{"formula": "periclase (MgO)", "case": "B atom occupying a Mg lattice site (BMg), C_4v configuration, q = -1", "xc": "PBEsol at r2SCAN's lattice", "boron–oxygen bond distance in the defect center [Å]": 1.377}